First-principles data

We ran r²SCAN on the (111) face of B32 LiZn (3.6 Å thick) and found that its D(E) averaged from about 0.2 eV below to about 0.2 eV above EF is 0.484 states/eV per atom.
When the (100) face of Ca2Au2Pb (P4/mbm) (7.9 Å thick) is calculated with r²SCAN (remark: doubtful), the D(E) averaged from about 0.2 eV below to about 0.2 eV above EF is 0.531 states/eV per atom.
When YIr2Si2 (I4/mmm) is calculated with r²SCAN, the D(E) averaged from about 0.2 eV below to about 0.2 eV above EF is 0.308 states/eV per atom.
We ran LDA on the (110) face of Sn4Ge3 (C2/m) (8.0 Å thick) and found that its D(E) averaged from about 0.2 eV below to about 0.2 eV above EF is 0.427 states/eV per atom.